Crystal	Symmetry	Case	Method	Remark	Formation energy [eV]
Ge7S2Se3Te2	No. 8	point defect S_{Te} (q = 0) (site 2 of 2), 42-atom cell, μi = μi(pure element)	r2SCAN meta-GGA	-	-0.32
Al3As2P	No. 6	point defect V_{As} (q = 0) (site 3 of 4), 48-atom cell, μi = μi(pure element)	revTPSS	doubtful: it includes the strain energy of another functional's geometry	4.07
Al2NiRu2	No. 107	point defect V_{Al} (q = 0) (8-fold site), 25-atom cell, μi = μi(pure element)	HSE06 hybrid DFT	doubtful: it includes the strain energy of another functional's geometry	4.78
Ag2AuInSc4	No. 166	point defect V_{Ag} (q = 0), 32-atom cell, μi = μi(pure element)	mBEEF	doubtful: it includes the strain energy of another functional's geometry	1.44
NOSc2	No. 166	point defect V_{Sc} (q = 0), 28-atom cell, μi = μi(pure element)	MACE-MPA-0 (machine-learned potential)	-	2.58
Br3FrNi	No. 194	point defect V_{Br} (q = 0), 30-atom cell, μi = μi(pure element)	r2SCAN meta-GGA	-	2.32
alpha-uranium(VI) oxide	No. 164	point defect He_{i} (q = 0), 36-atom supercell, O-rich conditions	HSE06 hybrid DFT	doubtful: it includes the strain energy of another functional's geometry	0.92
CoHfNi4	No. 216	point defect V_{Hf} (q = 0), 24-atom cell, μi = μi(pure element)	r2SCAN meta-GGA	doubtful: it includes the strain energy of another functional's geometry	5.03
Al8Ni3	No. 12	point defect V_{Ni} (q = 0) (next to 11 Al and 1 Ni), 33-atom supercell, Al-rich conditions	r2SCAN meta-GGA	doubtful: it includes the strain energy of another functional's geometry	0.73
Ag2LaPd4	No. 139	point defect V_{Ag} (q = 0), 28-atom cell, μi = μi(pure element)	HSE06 hybrid DFT	doubtful: it includes the strain energy of another functional's geometry	1.42
Cl6IrMgRb	No. 149	point defect F_{i} (q = 0), 27-atom cell, μi = μi(pure element)	HSE06 hybrid DFT	doubtful: it includes the strain energy of another functional's geometry	-0.70
AuIn3S8Sn2	No. 160	point defect V_{In} (q = 0), 28-atom cell, μi = μi(pure element)	r2SCAN+D3(BJ)	-	2.39
ordered CdS0.5Se0.5	No. 2	point defect V_{S} (q = 0) (site 1 of 2), 36-atom cell, μi = μi(pure element)	r2SCAN+D4+SOC	doubtful: it includes the strain energy of another functional's geometry	2.78
In3GaTeSe3	Pmn21	neutral Ga-on-Se antisite (site 3 of 3), 32-atom cell, from the pure elements	r2SCAN+D3(BJ)-ATM	doubtful: it includes the strain energy of another functional's geometry	3.20
CoFeNiO4	Imma	neutral O vacancy (next to 2 Co, 1 Fe and 1 Ni), 28-atom cell, from the pure elements	r2SCAN meta-GGA	doubtful: the run may have ended in a false, metastable or unconverged electronic or spin state	5.64
Cd2Hg2STe3	No. 156	point defect V_{Cd} (q = 0) (next to 4 Te), 32-atom cell, μi = μi(pure element)	GGA-PBEsol	doubtful	1.97
CaMg2Rh	Pnma	neutral Ca vacancy, 32-atom cell, from the pure elements	r2SCAN+SOC	doubtful: it includes the strain energy of another functional's geometry	2.17
GeSi11	No. 157	point defect Ge_{Si} (q = 0) (site 4 of 5), 36-atom supercell, Si-rich conditions	HSE06 hybrid DFT	doubtful: it includes the strain energy of another functional's geometry	-0.14
Au4Ba3La	No. 123	point defect Au_{La} (q = 0), 32-atom cell, μi = μi(pure element)	PET-OMat-S (machine-learned potential)	-	1.27
CaLa9Y2	P4/mmm	neutral La vacancy (site 1 of 4), 24-atom cell, from the pure elements	SevenNet-0 (machine-learned potential)	-	0.48
Ge2SbSe3	No. 2	point defect V_{Se} (q = 0) (next to 3 Ge), 36-atom cell, μi = μi(pure element)	PET-OMat-S (machine-learned potential)	doubtful: it includes the strain energy of another functional's geometry	1.27
Au3KNa2P2	No. 166	point defect V_{P} (q = 0), 32-atom cell, μi = μi(pure element)	optB88-vdW	doubtful: it includes the strain energy of another functional's geometry	1.63
B4Fe3Mn	No. 25	point defect Mn_{Fe} (q = 0) (site 2 of 3), 32-atom cell, μi = μi(pure element)	HSE06 hybrid DFT	doubtful: it includes the strain energy of another functional's geometry	-0.13
CN3Nb2Ti2	No. 123	point defect N_{C} (q = 0), 32-atom cell, μi = μi(pure element)	r2SCAN meta-GGA	-	-1.29